PBE0-D3(BJ)/SMD//B3LYP-D4 with 12 explicit outer waters predicts that [CrO₂(OH)₂](aq) + C₄H₆O₆(aq) = [CrO₂(C₄H₅O₆)(OH)](aq) + H₂O (ligand, in any protonation state: L-tartrate) (remark: not checked against measurements, and ωB97M-V/SMD's mean absolute error on binding constants is 2.5 log units; a species often fell apart among outer waters) has a log10 of the equilibrium constant at 25 °C of 1.3.
PBE0-D3(BJ)/SMD//B3LYP-D4 with no outer waters gives the conversion of [TeO(OH)₂(H₂O)] to [Te(C₂H₃O₂)(OH)₃(H₂O)] by uptake of one C₂H₄O₂ molecule in water (ligand, in any protonation state: acetate) (remark: not checked against measurements, and ωB97M-V/SMD's mean absolute error on binding constants is 9.3 log units) a log10 of the equilibrium constant at 25 °C of 1.6.